Calculated properties

[HSE06] L12 Pd3Sn (Pm-3m), (111) surface, 4.7 Å film: calculated band gap E_g = 0.00 eV
[PBE] α-GaN, (10-10) face, 11.0 Å thick film (remark: doubtful: it includes the strain energy of another functional's geometry): surface energy per unit area = 1.93 J m-2
[r2SCAN+D3(BJ)] TaMoS2Se2 (No. 160), neutral antisite tantalum on the molybdenum sublattice (Ta_Mo), 24 atoms per supercell: avg. 1NN radial relaxation around the defect (+ outward, − inward) = 0.021 angstrom, largest host-atom relaxation distance = 0.029 angstrom
[PBE] D023 HfAl3, (100) face, 4.0 Å thick film: surface energy per unit area = 1.69 J m-2
[Stillinger-Weber (force field)] Hg3ZnS2Te2 (Cm): K_0 = 61 GPa
[RPBE] Al3InO6 (R3), neutral Al interstitial, 40-atom cell, from the pure elements (remark: doubtful: it includes the strain energy of another functional's geometry): E_f = 6.51 eV
[rev-vdW-DF2] SnBi4Te7 (No. 164), neutral antisite tellurium on the bismuth sublattice (Te_Bi) (site 2 of 2), 36 atoms per supercell: avg. 1NN radial relaxation around the defect (+ outward, − inward) = -0.026 angstrom, largest host-atom relaxation distance = 0.066 angstrom
[r2SCAN] Rb2TeBr5Cl (No. 107): average volume per atom = 34.9 Å³/atom
[PBE] double hexagonal close-packed La, (0001) face, 15.2 Å thick film: surface energy per unit area = 0.69 J m-2
[PBE+D3(BJ)] CuZnSe2 (R3m), (11-20) surface, 3.9 Å film (remark: doubtful: it includes the strain energy of another functional's geometry): surface energy per unit area = 0.58 J m-2
[HSE06@PBE] RbO (No. 71), (100) face, 4.2 Å thick film: calculated direct band gap = 2.363 eV
[WC] gamma-TiCu (No. 129), (100) face, 9.2 Å thick film: density of states at the Fermi energy = 0.775 states/eV per atom